G0W0 with spin-orbit coupling gives Ca3Ta2O8 [I41/a] a calculated band gap of 6.52 eV.

DD-r2SCANH with spin-orbit coupling gives Sr2Ti3O8 [C2/m, no. 12] a calculated band gap of 3.86 eV.